Calculated properties

Sr2BiCoO6 (space group I4/m)
functional: r²SCAN+U shifted to the HSE06 gap
n$_{∞}$: 2.33
high-frequency dielectric constant ε$_{∞}$: 5.45
refractive index n (λ = 589 nm): 2.57
static electronic birefringence: 0.164
birefringence value (Δn) at λ = 589 nm: 0.239
energy at which direct absorption first reaches 1 per micrometre: 2.64 eV

Be2 H6 Ra1 (space group C2/c, #15)
functional: r²SCAN shifted to the HSE06 gap
n$_{∞}$: 1.88
high-frequency dielectric constant ε$_{∞}$: 3.53
refractive index n (λ = 589 nm): 1.92
static electronic birefringence: 0.069
birefringence value (Δn) at λ = 589 nm: 0.075
ν$_{d}$: 28